Task: estimate the RPBE result for chlorine as an impurity at the Σ = 11 (332) symmetrical tilt boundary about [1-10] in b.c.c. molybdenum (areal solute density 1.07 atoms/nm²) (remark: the same calculation in r2SCAN missed its lab check).
Answer: segregation energy at the most favorable segregation site, referenced to the lowest-energy bulk Mo site (negative means segregation is favorable) -1.46 eV